DFT results

According to r2SCAN+rVV10, In31MoSe40S8 in P1 has a maximum local magnetic moment of 1.88 μB, a saturation magnetization of 0.00 T and an energy of the lowest non-ferromagnetic order relative to the ferromagnetic state of -2 meV per magnetic atom. According to G0W0@r2SCAN (with r2SCAN's spin-orbit coupling added), LiGeO2F in No. 12 has a computed G0W0+SOC direct band gap of 5.53 eV and a computed G0W0+SOC direct–fundamental gap difference of 0.00 eV.